First-principles data

According to HSE06 (relaxed in HSE06), hydrogen interstitial (H_i) in a-Ga-Sn-Zn-O with Ga:Sn:Zn = 1:2:4 (remark: a learned potential made the glass; probably too shallow; leaves out levels buried in the valence band) has a σ of the occupied KS level of H over sites, charge -1 of 0.31 eV.